DFT results

At the r²SCAN level, NpO6S (P21/c) shows an absolute local spin moment on Np including SOC of 0.70 μB and a net spin moment with SOC of 0.91 μB per formula unit. According to r2SCAN+rVV10, TcHgF6 (C2/m) has an absolute local spin moment on Tc including SOC of 1.70 μB. At the r2SCAN+rVV10 level, Ti4CoTe8 (C2/m) shows an absolute local spin moment on Co including SOC of 1.74 μB and a net spin moment with SOC of 1.88 μB per formula unit. According to r2SCAN+rVV10, TcAg2TlCl8 (P-1) has an absolute local spin moment on Tl including SOC of 0.16 μB and an absolute local spin moment on Tc including SOC of 1.85 μB. According to r2SCAN+rVV10, Np3PaRb4S8 (R-3m) has an absolute local spin moment on Pa including SOC of 1.04 μB, an absolute local spin moment on Np including SOC of 3.54 μB and a net spin moment with SOC of 13.53 μB per formula unit. At the r²SCAN level, SnInMn4C2 (P-6m2) shows an absolute local spin moment on C including SOC of 0.31 μB. At the r2SCAN+rVV10 level, UOICl (R3m) shows an absolute local spin moment on U including SOC of 1.49 μB and a net spin moment with SOC of 1.88 μB per formula unit. According to r²SCAN, In2TaTi (P4/mmm) has an absolute local spin moment on Ti including SOC of 0.78 μB and an absolute local spin moment on Ta including SOC of 0.17 μB. At the r²SCAN level, Ru2ZnSn (Fm-3m) shows an absolute local spin moment on Ru including SOC of 0.22 μB and a net spin moment with SOC of 0.46 μB per formula unit. At the r2SCAN+U level, NiBi2O6 (P42/mnm) shows an absolute local spin moment on Ni including SOC of 1.68 μB. According to r²SCAN, Pt2FeZr (P4/mmm) has an absolute local spin moment on Zr including SOC of 0.35 μB, an absolute local spin moment on Fe including SOC of 2.72 μB and a net spin moment with SOC of 2.09 μB per formula unit. At the r²SCAN level, Co5RhPt6 (Immm) shows an absolute local spin moment on Co including SOC of 2.22 μB, an absolute local spin moment on Rh including SOC of 0.87 μB, an absolute local spin moment on Pt including SOC of 0.38 μB and a net spin moment with SOC of 13.55 μB per formula unit. According to r²SCAN, HgMnGa4S8 (P-4) has an absolute local spin moment on Mn including SOC of 4.23 μB. At the r²SCAN level, ZnCuPtMn (F-43m) shows an absolute local spin moment on Mn including SOC of 3.94 μB. According to r²SCAN, PtRhFeNb (Pmmm) has an absolute local spin moment on Nb including SOC of 0.59 μB, an absolute local spin moment on Fe including SOC of 2.73 μB and a net spin moment with SOC of 1.90 μB per formula unit. According to r2SCAN+U, Pt2NiLiO6 (C2/m) has an absolute local spin moment on Ni including SOC of 1.14 μB.